Computed values

At the r2SCAN level, a neutral Sn vacancy in Ba4Sn2Bi5 (space group P-1) (33-atom cell) shows a density of states N(E) averaged over approximately E$_F$ ± 0.4 eV of 0.432 states/eV per atom.
According to HSE06, Ta substituting for Zr (12-fold site) in Zr5Te4 (space group I4/m) (4% Ta) has a density of states N(E) averaged over approximately E$_F$ ± 0.4 eV of 0.489 states/eV per atom.